First-principles data

## Ti2PtPdGa2 (space group P-6m2, #187)
DFT-PBEsol results
remark: without LO-TO splitting
highest-frequency Γ mode without LO–TO splitting: 294 cm⁻¹